## ferroelectric orthorhombic ZrO2 (space group Pca21) with 3.12% of the anion sites occupied by Se, σ = 0, Zr32O62Se2 supercell
DFT (LDA) results
remark: not checked against measurements
tr(ε_∞)/3: 5.90

## H2 adsorbate on tetragonal WSi2(112) (Si termination) precovered with CH at 4.8 nm⁻², supercell area of 1.24 nm²
rev-vdW-DF2 results
remark: the surface itself rearranges
net Bader charge of the adsorbate: -0.01 e
adsorption-induced work function change: 0.01 eV
highest unscaled harmonic adsorbate frequency ω_max: 4248 cm^-1

## hexagonal gallium(III) nitride, (Al_Ga–V_Ga) defect complex, total spin moment of 2 μB in the -1 charge state and 1 μB in the -2 charge state
DD-r2SCAN results
(2-/-) defect level above the top of the valence band: 2.09 eV
(2-/-) defect level below the bottom of the conduction band: 1.60 eV

## sapphire (aluminium oxide), (Mg_Al–Si_Al) defect complex, charge -1, spin 1/2, about C1 symmetry, nucleus: O with 3 Al at 1.80 to 1.92 Å, 2.34 Å from the atom with the most spin
DFT-HSE06 results
remark: this charge is never the stable one
oxygen-17 hyperfine interaction tensor eigenvalue closest to zero: -89.7 MHz
principal component of A(¹⁷O) with the second-largest magnitude: -89.8 MHz
¹⁷O HFC principal value A_ii (greatest in magnitude): -126 MHz
A_iso^core(¹⁷O): 8.29 MHz

## uncovered GaAs (110) crystal face, etch step *GaCl + HCl(g) → *GaCl-Cl + H (on 1 As), where Cl is shared with Ga (HCl splitting its H-Cl bond; once the site has reacted with 1 HCl), cell area 1.35 nm²
RPBE//r2SCAN+rVV10 results
remark: not checked against measurements
reactant adsorption energy (negative if bound): -0.16 eV
ΔE_rxn from isolated reactants to product: -0.01 eV

## bare m-HfO2(-111) surface, ligand transfer O* + SiF4 → O-SiF3* + F*, which hands F to a top Hf atom (originally bonded to 6 O), 1.31 nm² supercell
HSE06-D3(BJ)//r2SCAN+rVV10 results
remark: not checked against measurements; a higher saddle may lie on the way; the saddle covers only a later part of the step; the saddle covers only part of the step
backward reaction barrier: 0.12 eV

## bixbyite indium sesquioxide, (Ti_In–V_In) defect complex, first In site 6-coordinate by O, mean 2.18 Å, second In site 6-coordinate by O, mean 2.19 Å, spin-only moments 2 μB (charge +2) and 1 μB (charge +1)
DFT-r2SCAN results
remark: the same atoms are lower as another defect; one charge would lose its carrier to a band; the host also self-traps holes; such energies were too low in their lab check
vertical absorption energy for exciting a valence band electron to the defect at charge +2: 0.60 eV

## monoclinic ZrO2 (space group P21/c), Mn on Zr's site, charge -2, spin 5/2, about C1 symmetry, nucleus: O with 2 Zr at 1.97 to 2.08 Å and 1 Mn at 2.09 Å, 2.09 Å from the atom with the most spin
DFT-HSE06 results
oxygen-17 hyperfine interaction tensor eigenvalue closest to zero: -6.54 MHz
principal component of A(¹⁷O) with the second-largest magnitude: -6.65 MHz
¹⁷O HFC principal value A_ii (greatest in magnitude): -10.2 MHz
A_iso^core(¹⁷O): 0.65 MHz

## O2* dissociation to 2 O* on Rh(211) pre-covered with 5.6 Cl atoms/nm², supercell area of 1.07 nm²
harmonic transition-state theory on rev-vdW-DF2 results
remark: this method missed its lab check on clean surfaces' barriers; any barrier to entering the layer is left out; the saddle is mainly another motion than the bond's breaking
log10 γ (reaction probability per gas-phase collision with the surface, no blocking by the layer, 300 °C): 0.0

## carbon (C) (space group Fd-3m), C vacancy in the core of the 30° partial dislocation of Shockley type, Burgers vector 1/6⟨112⟩, line along ⟨110⟩, glide plane (111), core structure: glide set, with its core atoms paired along the line, one defect per 10.1 Å of line
HSE06 on r2SCAN geometries results
remark: the same calculation in r2SCAN missed its lab check in Si
binding energy to the dislocation in charge state -1 (positive = attractive): 2.18 eV
binding energy to the dislocation in charge state +1 (positive = attractive): 2.40 eV
binding energy to the dislocation in charge state 0 (positive = attractive): 2.40 eV
binding energy to the dislocation in charge state -2 (positive = attractive): 2.90 eV

## GeO2-on-germanium system with (001) substrate orientation, Ge atom (bonded to 1 H at 1.51 Å and 3 O at 1.73 to 1.77 Å; 3.7 Å into the amorphous GeO2 from the interface) in a stack
HSE06 ΔSCF results
remark: atoms' shifts narrowly missed their lab check; one small model of the interface; includes this model's interface dipole
Ge 2p core-level shift with respect to the mean binding energy in the germanium interior: 1.93 eV

## a single W adatom on Cu(100) with Ga in a quarter of its top layer
transition-state theory on PBEsol with r2SCAN+rVV10's prefactor results
remark: not checked against measurements; the adatom is metastable, as it's lower once it enters or rearranges the surface; functionals disagree on its spin; the added element's arrangement is assumed; the prefactor is assumed, and may be tenfold off
Γ_ex per path for adatom exchange with a surface atom at 25 °C: 2.1e+07 s⁻¹
Γ_ex per path for adatom exchange with a surface atom at 100 °C: 2.1e+08 s⁻¹
Γ_ex per path for adatom exchange with a surface atom at 250 °C: 3.1e+09 s⁻¹
Γ_ex per path for adatom exchange with a surface atom at 400 °C: 1.3e+10 s⁻¹

## magnesia (MgO) (space group Fm-3m), Hg_Mg, charge -1, spin 1/2, about Oh symmetry, nucleus: O with 6 Mg at 2.08 to 2.13 Å, 4.74 Å from the atom with the most spin, mean of 24 alike
r2SCAN on HSE06 geometries results
remark: in a test radical the isotropic part was over 25% off the all-electron value
isotropic hyperfine interaction with the oxygen-17 nucleus: -4.86 MHz
anisotropic ¹⁷O hyperfine coupling constant b (A∥ = a + 2b): -0.21 MHz

## free-standing (001) slab of polar orthorhombic (Pca21) ZrO2 with 6 cation layers, P ∥ c, 1×2 supercell of area 53 Å², 2 OH⁻/H⁺ adsorbate pairs on the +/− polar faces, 2 La on Zr sites plus 1 V_O, dopants in the first cation layer at the + face
LDA on r2SCAN+rVV10 geometries results
remark: the same calculation in r2SCAN+rVV10 missed its lab check; the doped film is only metastable with the dopants in the middle; includes a rearrangement of a face with the dopants in the middle
energy of segregation from the slab's innermost layers (negative when energetically favourable): -0.700 eV per La

## tungsten semicarbide (W2C) (space group P-31m), Cr hopping between interstitial positions
DFT-r2SCAN results
Bader charge on Cr in the most stable configuration: 0.57 e
μ(Cr) in the lowest-energy state: 0 μ_B
relaxation volume in the lowest-energy state: 11.1 Å³
shortest Cr-C distance in the lowest-energy state: 2.13 Å
shortest Cr-W distance in the lowest-energy state: 2.27 Å

## dissociation of adsorbed N2H4 into adsorbed NH2NH and H on NH-precovered Ir(211) (9.1 NH per nm²), supercell area of 1.09 nm²
harmonic transition-state theory on r2SCAN+rVV10//rev-vdW-DF2 results
remark: the same calculation in rev-vdW-DF2 missed its lab check on clean surfaces' barriers; the layer rearranges into a higher form than its reference, and a lower one may exist; any barrier to entering the layer is left out
log10 γ (reaction probability per gas-phase collision with the surface, no blocking by the layer, 300 °C): -2.3

## shorted FeCAP made of (111)-oriented Pca21 ZrO2 and Ru(0001) electrodes, 6 cation planes thick, hcp Ru strained to fit the film, abrupt single-domain model, polarization counted from cubic fluorite, with 1/2 O added for each outermost cation at its top interface, polarized toward the top interface
RPBE on r2SCAN+rVV10 geometries results
remark: not checked against measurements; includes any change in the interface's reconstruction
uncorrected oxygen incorporation energy at the stoichiometric interface with respect to O2 at 0 K: -2.60 eV per O added

## dissociation of adsorbed HCOOH into adsorbed CHOH and O on CH2CHCHCH2-precovered Ru(0001) (2.0 CH2CHCHCH2 per nm²), supercell area of 1.02 nm²
harmonic transition-state theory on RPBE//rev-vdW-DF2 results
remark: any barrier to entering the layer is left out
log10 γ (reaction probability per gas-phase collision with the surface, no blocking by the layer, 300 °C): -12.9

## titanium monocarbide (TiC) (space group Fm-3m), vacancy-mediated Hf diffusion, Ti-site substitutional–vacancy pair, vacancy also on the Ti site
PBEsol on r2SCAN geometries results
remark: the same calculation in r2SCAN missed its lab check; a lower path may be missing
activation energy for diffusion with a frozen-in vacancy concentration: 6.22 eV

## sublimation Zn2(C17H32N3)2(Et)2(s) → Zn2(C17H32N3)2(Et)2(g) (C17H32N3 has SMILES CCN(CC)C(=NC1CCCCC1)[N-]C1CCCCC1), molecular crystal, space group P-1
r2SCAN+rVV10//rev-vdW-DF2 results
remark: the same calculation in rev-vdW-DF2 missed its lab check on differences between like compounds
E_sub (no ZPE or thermal corrections): 208.6 kJ mol⁻¹
solid-to-gas enthalpy change at 298 K: 206.1 kJ mol⁻¹

## quartz (silicon dioxide) (space group P3_221), Cd_Si, charge -1, spin 1/2, about C1 symmetry, nucleus: Si with 4 O at 1.60 to 1.66 Å, 1.66 Å from the atom with the most spin
PBEsol on HSE06 geometries results
remark: the isotropic part lacks core polarization
²⁹Si Fermi contact term: 29.1 MHz
axial component b of the ²⁹Si hyperfine tensor (A∥ = a + 2b): -0.76 MHz

## SiH2Cl/Cl-covered δ-Ni2Si(100) (b < a < c, Ni-terminated, 5.7 Cl/nm²), supercell area of 1.05 nm²
rev-vdW-DF2 results
d(Si_ads–Ni_surf), shortest: 2.26 Å
d(Cl_ads–Ni_surf), shortest: 2.25 Å
adsorbate Si–H bond length: 1.49 Å
adsorbate Si–Cl bond length: 2.20 Å

## a bilayer of ZrSSe (Se-Zr-S from the bottom) on ZrSSe (S-Zr-Se from the bottom) in AbC AcB stacking, sites lettered from the bottom, anions in capitals
optB86b-vdW results
remark: not checked against measurements; sensitive to the choice of valence shells
vertical distance between the nearest atomic planes of adjacent layers: 3.074 Å

## IrSi (space group Pnma), Os on Ir's site
RPBE on r2SCAN geometries results
remark: not checked against measurements
Os impurity formation energy, referenced to bulk Os and bulk Ir: 0.93 eV